r2SCAN + one-dimensional multiphonon theory with HSE06 coupling gives the complex formed by a vanadium substitutional on Si and a vacancy on the C sublattice in 4H-silicon carbide (on the hexagonal site of C and the quasi-cubic site of Si, net spin 0 μB at charge -1 and 1 μB at charge -2, in a metastable form at charge -1) (remark: may be a broken-symmetry spin state; from an extrapolated curve; other routes probably dominate; such values missed their lab check badly, and real capture can be far faster) a direct multiphonon hole capture cross-section at 300 K, charge state -2 of 7.8e-24 cm².
HISS + one-dimensional multiphonon theory with HSE06 coupling gives a vanadium substitutional on La in hexagonal lanthanum oxide in P3̄m1 (net spin 1 μB at charge +3 and 0 μB at charge +2) (remark: the host also self-traps holes; such values missed their lab check badly, and real capture can be far faster) a direct multiphonon hole capture cross-section at 300 K, charge state +2 of 2.1e-18 cm².